- CoAgAl₂ (space group P4/mmm): PBEsol (remark: doubtful) highest spin moment of any atom 0.534 μB
- Zr₆Co₆Ni₁₇ (space group Fm3̄m): PBE highest spin moment of any atom 1.150 μB
- Zr₄Ni₂P₅ (space group P3̄m1): PBE highest spin moment of any atom 0.000 μB
- Sr₂RuNbO₆ (space group I4/m): HSE06 highest spin moment of any atom 0.623 μB